DFT results

β-Al0.5In0.25Ga1.25O3/β-Al0.5Ga1.5O3 on β-Al0.75Ga1.25O3(−201) was studied in a dielectric-dependent hybrid+SOC, where its conduction band offset ΔE_c (positive if lower in the first layer) equals 0.100 eV, its theoretical band gap E_g of the first layer equals 5.25 eV and its theoretical band gap E_g of the second layer equals 5.61 eV.
Within HSE06+SOC, the In0.1875Al0.25Ga0.5625N/AlxGa1−xN (x = 0.5625) heterojunction, pseudomorphic on GaN(0001) is found to have a conduction band offset ΔE_c (positive if lower in the first layer) of 0.882 eV, a theoretical band gap E_g of the first layer of 3.03 eV and a theoretical band gap E_g of the second layer of 4.22 eV.
the InxAl1−xN (x = 0.3125)/AlxGa1−xN (x = 0.3125) heterojunction, pseudomorphic on GaN(0001) was studied in HSE06+SOC, where its conduction band offset ΔE_c (positive if lower in the first layer) equals 0.575 eV and its theoretical band gap E_g of the second layer equals 3.80 eV.
the Si/Si0.71875Ge0.15625Sn0.125 heterojunction, pseudomorphic on Si(001) was studied in HSE06+SOC, where its conduction band offset ΔE_c (positive if lower in the first layer) equals 0.0153 eV, its valence band offset ΔE_v (positive if lower in the second layer) equals -0.611 eV, its theoretical band gap E_g of the first layer equals 1.12 eV and its theoretical band gap E_g of the second layer equals 0.527 eV.
the β-Ga2O3/β-AlGaO3 heterojunction, pseudomorphic on β-AlIn0.25Ga0.75O3(001) was studied in a dielectric-dependent hybrid+SOC, where its conduction band offset ΔE_c (positive if lower in the first layer) equals 0.875 eV, its theoretical band gap E_g of the first layer equals 5.10 eV and its theoretical band gap E_g of the second layer equals 6.11 eV.
Within HSE06+SOC, InP/Hg0.375Zn0.625S0.0625Se0.9375 on InP(110) (remark: this method failed a lab check: barrier for electrons) is found to have a conduction band offset ΔE_c (positive if lower in the first layer) of -0.423 eV.
Within HSE06+SOC, Al0.25Ga0.75As0.75Sb0.25/In0.3125Al0.6875As on InP(001) is found to have a conduction band offset ΔE_c (positive if lower in the first layer) of 0.311 eV, a valence band offset ΔE_v (positive if lower in the second layer) of 0.499 eV, a theoretical band gap E_g of the first layer of 0.899 eV and a theoretical band gap E_g of the second layer of 1.71 eV.
Within HSE06+SOC, Cd0.4375Mg0.5625S0.9375Se0.0625/Zn0.5Cd0.5S0.125Se0.625Te0.25 on InP(110) is found to have a conduction band offset ΔE_c (positive if lower in the first layer) of -0.279 eV, a valence band offset ΔE_v (positive if lower in the second layer) of -1.21 eV, a theoretical band gap E_g of the first layer of 2.94 eV and a theoretical band gap E_g of the second layer of 1.45 eV.
the AlP1−xSbx (x = 0.3125)/GaP1−xSbx (x = 0.5) heterojunction, pseudomorphic on AlAs(001) was studied in HSE06+SOC, where its conduction band offset ΔE_c (positive if lower in the first layer) equals 0.410 eV, its valence band offset ΔE_v (positive if lower in the second layer) equals -0.576 eV, its theoretical band gap E_g of the first layer equals 1.45 eV and its theoretical band gap E_g of the second layer equals 1.28 eV.
Within HSE06+SOC, the ZnxMg1−xS (x = 0.25)/ZnSe heterojunction, pseudomorphic on Zn0.6875Cd0.3125S(110) is found to have a conduction band offset ΔE_c (positive if lower in the first layer) of -0.334 eV, a valence band offset ΔE_v (positive if lower in the second layer) of -1.47 eV, a theoretical band gap E_g of the first layer of 4.14 eV and a theoretical band gap E_g of the second layer of 2.33 eV.
Within HSE06+SOC, In0.125Al0.875As0.625P0.375/Al0.25Ga0.75As on GaAs(001) is found to have a conduction band offset ΔE_c (positive if lower in the first layer) of 0.135 eV, a valence band offset ΔE_v (positive if lower in the second layer) of -0.493 eV, a theoretical band gap E_g of the first layer of 1.98 eV and a theoretical band gap E_g of the second layer of 1.62 eV.
the Ge/Si1−xGex (x = 0.34375) heterojunction, pseudomorphic on Ge(001) was studied in HSE06+SOC, where its conduction band offset ΔE_c (positive if lower in the first layer) equals -0.480 eV, its valence band offset ΔE_v (positive if lower in the second layer) equals 0.354 eV, its theoretical band gap E_g of the first layer equals 0.716 eV and its theoretical band gap E_g of the second layer equals 0.589 eV.
Within HSE06+SOC, the ZnxCd1−xSe (x = 0.1875)/Hg0.25Cd0.25Mg0.5S0.4375Se0.5625 heterojunction, pseudomorphic on InP(001) is found to have a conduction band offset ΔE_c (positive if lower in the first layer) of 0.153 eV, a valence band offset ΔE_v (positive if lower in the second layer) of 0.443 eV, a theoretical band gap E_g of the first layer of 1.46 eV and a theoretical band gap E_g of the second layer of 2.05 eV.
the AlSb/InAs1−xSbx (x = 0.25) heterojunction, pseudomorphic on GaSb(001) was studied in HSE06+SOC, where its conduction band offset ΔE_c (positive if lower in the first layer) equals -1.32 eV, its valence band offset ΔE_v (positive if lower in the second layer) equals -0.0739 eV, its theoretical band gap E_g of the first layer equals 1.46 eV and its theoretical band gap E_g of the second layer equals 0.0587 eV.
the ZnxCd1−xSe (x = 0.5625)/Zn0.4375Cd0.1875Mg0.375S0.375Se0.625 heterojunction, pseudomorphic on Zn0.625Cd0.375Se(001) was studied in HSE06+SOC, where its conduction band offset ΔE_c (positive if lower in the first layer) equals 0.413 eV, its valence band offset ΔE_v (positive if lower in the second layer) equals 0.453 eV, its theoretical band gap E_g of the first layer equals 1.80 eV and its theoretical band gap E_g of the second layer equals 2.66 eV.
Within HSE06+SOC, the In0.75Al0.25P0.75Sb0.25/InxAl1−xAs (x = 0.5625) heterojunction, pseudomorphic on InP(001) is found to have a conduction band offset ΔE_c (positive if lower in the first layer) of -0.100 eV, a valence band offset ΔE_v (positive if lower in the second layer) of 0.195 eV, a theoretical band gap E_g of the first layer of 1.20 eV and a theoretical band gap E_g of the second layer of 1.29 eV.